Simulation summary

BaSrZr$_2$O$_6$ (space group I-42m, tetragonal) | DFT (r2SCAN) (remark: doubtful) | hole mass (harmonic mean over directions) 2.304 m_e
(010) InPb surface (space group C2/m, monoclinic), 6.9 Å film | DFT-PBEsol | surface energy 0.44 J/m2
SrAg$_2$Ge$_2$ (space group I4/mmm, tetragonal), neutral missing Ag atom (VAg), 25-atom cell | DFT (r2SCAN) | mean outward shift of the defect site's first shell of neighbours -0.028 Å | largest shift of a host atom 0.069 Å
ZrPtGe$_2$ (space group Pmn2$_1$, orthorhombic) | PET-OMAD-S (machine-learned potential) (remark: without LO-TO splitting) | highest zone-center phonon 238 cm-1
w-BN (space group P63mc), O substituting for N, 1 in 18 | DFT-PBE | substitution energy 3.08 eV
(11-20) SnCSi$_6$ surface (space group R3m, rhombohedral), 3.7 Å film | DFT (LDA) | electron affinity 4.63 eV
Mg$_2$TeSe (space group P-4m2, tetragonal) | MACE-MPA-0 (machine-learned potential) | volume 30.4 Å³/atom
MoSi (space group P-6m2, hexagonal) | DFT-PBE | density of states within about 0.4 eV of the Fermi level 0.418 states/eV per atom